DFT results

When Sr$_{2}$Ag$_{2}$NpS$_{5}$ in C2/m is calculated with r2SCAN shifted to the HSE06 gap, the long-wavelength refractive index is 2.45, the electronic dielectric constant is 6.02, the real refractive index (589 nm) is 2.74, the birefringence in the long-wavelength limit is 0.113, the birefringence at 589 nm is 0.261 and the direct optical absorption onset E$_{onset}$ at 1 μm⁻¹ is 2.21 eV.

We ran r2SCAN shifted to the HSE06 gap on Cs2LiAl3F12 in R-3m and found that its long-wavelength refractive index is 1.44, its electronic dielectric constant is 2.06, its real refractive index (589 nm) is 1.44, its birefringence in the long-wavelength limit is 0.002, its birefringence at 589 nm is 0.002 and its Abbe number is 110.

We ran r2SCAN+rVV10 shifted to the HSE06 gap on C$_{12}$H$_{32}$Br$_{2}$NiO$_{4}$S$_{6}$ in P-1 and found that its long-wavelength refractive index is 1.76, its electronic dielectric constant is 3.10, its real refractive index (589 nm) is 1.79, its birefringence in the long-wavelength limit is 0.018, its birefringence at 589 nm is 0.017 and its Abbe number is 39.

When TlIBr$_{4}$ in C2/c is calculated with r2SCAN+rVV10 shifted to the HSE06 gap, the long-wavelength refractive index is 2.24, the electronic dielectric constant is 5.03, the real refractive index (589 nm) is 2.92, the birefringence in the long-wavelength limit is 0.482, the birefringence at 589 nm is 0.911 and the direct optical absorption onset E$_{onset}$ at 1 μm⁻¹ is 2.01 eV.

We ran r2SCAN+U shifted to the HSE06 gap on MgV$_{3}$O$_{8}$ in P2$_{1}$/c and found that its long-wavelength refractive index is 2.10, its electronic dielectric constant is 4.41, its real refractive index (589 nm) is 2.18, its birefringence in the long-wavelength limit is 0.039, its birefringence at 589 nm is 0.043 and its Abbe number is 16.

When Rb2TiSe2S in P-1 is calculated with r2SCAN+rVV10 shifted to the HSE06 gap, the long-wavelength refractive index is 2.09, the electronic dielectric constant is 4.37, the real refractive index (589 nm) is 2.28, the birefringence in the long-wavelength limit is 0.267, the birefringence at 589 nm is 0.348 and the direct optical absorption onset E$_{onset}$ at 1 μm⁻¹ is 2.30 eV.

When C$_{7}$H$_{6}$CoN$_{4}$ in C2/c is calculated with r2SCAN+rVV10 shifted to the HSE06 gap, the long-wavelength refractive index is 1.68, the electronic dielectric constant is 2.81, the real refractive index (589 nm) is 1.71, the birefringence in the long-wavelength limit is 0.167, the birefringence at 589 nm is 0.179 and the Abbe number is 30.

We ran r2SCAN+rVV10 shifted to the HSE06 gap on KTlPb$_{2}$Cl$_{6}$ in R3 and found that its long-wavelength refractive index is 1.94, its electronic dielectric constant is 3.77, its real refractive index (589 nm) is 2.01, its birefringence in the long-wavelength limit is 0.040, its birefringence at 589 nm is 0.044 and its Abbe number is 19.

We ran r2SCAN+rVV10 shifted to the HSE06 gap on V$_{2}$O$_{5}$ (vanadium pentoxide) in P2$_{1}$/c and found that its long-wavelength refractive index is 2.35, its electronic dielectric constant is 5.52, its real refractive index (589 nm) is 2.49, its birefringence in the long-wavelength limit is 0.173, its birefringence at 589 nm is 0.172 and its Abbe number is 12. Experiment gives V2O5 (Pmmn) a refractive index of 2.42 and an electronic permittivity of 4.

We ran r2SCAN+U shifted to the HSE06 gap on KCo(SO4)2 in P-1 and found that its long-wavelength refractive index is 1.79, its electronic dielectric constant is 3.20, its real refractive index (589 nm) is 1.92, its birefringence in the long-wavelength limit is 0.200, its birefringence at 589 nm is 0.328 and its direct optical absorption onset E$_{onset}$ at 1 μm⁻¹ is 2.74 eV.

We ran r2SCAN shifted to the HSE06 gap on cubic cadmium peroxide in Pa-3 and found that its long-wavelength refractive index is 1.90, its electronic dielectric constant is 3.60, its real refractive index (589 nm) is 1.95, its Abbe number is 22, its direct optical absorption onset E$_{onset}$ at 1 μm⁻¹ is 3.24 eV and its calculated absorption onset energy minus bandgap is 0.08 eV.

We ran r2SCAN+rVV10 shifted to the HSE06 gap on Cs$_{2}$KNbTe$_{4}$ in I-42m and found that its long-wavelength refractive index is 2.38, its electronic dielectric constant is 5.64, its real refractive index (589 nm) is 2.92, its birefringence in the long-wavelength limit is 0.019, its birefringence at 589 nm is 0.068 and its direct optical absorption onset E$_{onset}$ at 1 μm⁻¹ is 1.83 eV.

We ran r2SCAN+U shifted to the HSE06 gap on Fr$_{2}$NaVF$_{6}$ in C2/m and found that its long-wavelength refractive index is 1.54, its electronic dielectric constant is 2.39, its real refractive index (589 nm) is 1.55, its birefringence in the long-wavelength limit is 0.004, its birefringence at 589 nm is 0.004 and its Abbe number is 80.

We ran r2SCAN+rVV10 shifted to the HSE06 gap on CaAl$_{4}$Se$_{7}$ in Pmn2$_{1}$ and found that its long-wavelength refractive index is 2.28, its electronic dielectric constant is 5.19, its real refractive index (589 nm) is 2.39, its birefringence in the long-wavelength limit is 0.052, its birefringence at 589 nm is 0.061 and its Abbe number is 16.

When Pb$_{2}$YPaS$_{6}$ in R3 is calculated with r2SCAN+rVV10 shifted to the HSE06 gap, the long-wavelength refractive index is 2.63, the electronic dielectric constant is 6.90, the real refractive index (589 nm) is 2.83, the birefringence in the long-wavelength limit is 0.083, the birefringence at 589 nm is 0.099 and the Abbe number is 9.3.

We ran r2SCAN+rVV10 shifted to the HSE06 gap on Cs$_{2}$(OH)Br in P2$_{1}$/m and found that its long-wavelength refractive index is 1.63, its electronic dielectric constant is 2.66, its real refractive index (589 nm) is 1.65, its birefringence in the long-wavelength limit is 0.009, its birefringence at 589 nm is 0.009 and its Abbe number is 43.

We ran r2SCAN+rVV10 shifted to the HSE06 gap on orthorhombic Rb2ZnTiS4 in No. 70 and found that its long-wavelength refractive index is 2.06, its electronic dielectric constant is 4.24, its real refractive index (589 nm) is 2.16, its birefringence in the long-wavelength limit is 0.132, its birefringence at 589 nm is 0.162 and its Abbe number is 14.

When C$_{26}$H$_{24}$N$_{6}$O$_{8}$ in P-1 is calculated with r2SCAN+rVV10 shifted to the HSE06 gap, the long-wavelength refractive index is 1.83, the electronic dielectric constant is 3.34, the real refractive index (589 nm) is 1.89, the birefringence in the long-wavelength limit is 0.251, the birefringence at 589 nm is 0.281 and the Abbe number is 18.

When MnTi$_{2}$NbO$_{8}$ in Cmmm is calculated with r2SCAN+U shifted to the HSE06 gap, the long-wavelength refractive index is 2.36, the electronic dielectric constant is 5.58, the real refractive index (589 nm) is 2.47, the birefringence in the long-wavelength limit is 0.248, the birefringence at 589 nm is 0.281 and the Abbe number is 16.

We ran r2SCAN shifted to the HSE06 gap on Y$_{3}$CuGeS$_{7}$ in P6$_{3}$ and found that its long-wavelength refractive index is 2.59, its electronic dielectric constant is 6.70, its real refractive index (589 nm) is 2.75, its birefringence in the long-wavelength limit is 0.049, its birefringence at 589 nm is 0.070 and its Abbe number is 13.

When ordered K$_{1.5}$Na$_{0.5}$ZnSn in Pm is calculated with r2SCAN shifted to the HSE06 gap, the long-wavelength refractive index is 3.31, the electronic dielectric constant is 11.0, the real refractive index (589 nm) is 4.47, the birefringence in the long-wavelength limit is 0.818, the birefringence at 589 nm is 1.499 and the direct optical absorption onset E$_{onset}$ at 1 μm⁻¹ is 0.85 eV.

When Na2InPuI6 in R3 is calculated with r2SCAN+rVV10 shifted to the HSE06 gap, the long-wavelength refractive index is 2.03, the electronic dielectric constant is 4.11, the real refractive index (589 nm) is 2.27, the birefringence in the long-wavelength limit is 0.012, the birefringence at 589 nm is 0.124 and the direct optical absorption onset E$_{onset}$ at 1 μm⁻¹ is 2.12 eV.

We ran r2SCAN+rVV10 shifted to the HSE06 gap on RaFe2Se4 in I4/m and found that its long-wavelength refractive index is 2.83, its electronic dielectric constant is 8.04, its real refractive index (589 nm) is 3.58, its birefringence in the long-wavelength limit is 0.218, its birefringence at 589 nm is 0.371 and its direct optical absorption onset E$_{onset}$ at 1 μm⁻¹ is 2.22 eV.

We ran r2SCAN shifted to the HSE06 gap on CaCu2F6 in I4/mmm and found that its long-wavelength refractive index is 1.57, its electronic dielectric constant is 2.46, its real refractive index (589 nm) is 1.59, its birefringence in the long-wavelength limit is 0.018, its birefringence at 589 nm is 0.013 and its Abbe number is 34.